Within r2SCAN+rVV10, the etch step (*Ge)(*GeH)(*Si)SiH → the surface without it + SiH2(g) (SiH2 leaving, with its neighbour's H) on H-terminated Si₀.₅Ge₀.₅(100)-(2×1) with one H per dimer atom (at the Si that starts bonded to H at 1.49, Si at 2.36, Ge at 2.40 and Ge at 2.45 Å, whose 2.40 Å bond breaks, whose 2.36 Å bond breaks, whose 2.45 Å bond breaks, 1.22 nm² cell) (remark: one random arrangement of the alloy; the saddle covers only part of the step) is found to have a difference in outward supercell dipole between the transition state and the starting surface (TS minus surface) of -0.02 e Å and a Hirshfeld charge on the reacting H atom at the transition state of -0.04 e.
Within r2SCAN+rVV10, the etch step H(g) → H (on the site's neighbour Si), with none of the surface's bonds parted (the first reaction of H• near the Ge-Si back bond of (*Si)GeH2(OH)) on H/Si(111) at a coverage of one H on every top-layer Si atom (periodic slab with a lateral area of 1.15 nm²) is found to have a shift in the cell's outward dipole moment in the adsorbed-product state, referenced to the surface before the step of 0.06 e Å.
Within r2SCAN+rVV10, the etch step CH2F2(g) → CH2F (on 1 Al and 1 O) + F (on 1 Al) (CH2F2 breaking its C-F bond) on clean α-Al₂O₃(11̄02) surface (periodic slab with a lateral area of 1.22 nm²) is found to have a shift in the cell's outward dipole moment in the adsorbed-product state, referenced to the surface before the step of -0.07 e Å.
Within r2SCAN+rVV10, the etch step (*O)SiF3 + SF4(g) → *OSF3 + SiF4(g) (SF4 breaking the last Si-O back bond; once the site has reacted with 1 HF) on hydroxylated α-quartz SiO₂(0001) (9.7 geminal silanols/nm²) (periodic slab with a lateral area of 1.44 nm²) is found to have an outward dipole difference per cell, μ_final − μ_initial, between the surfaces after and before the step, with any gaseous product desorbed of 0.23 e Å.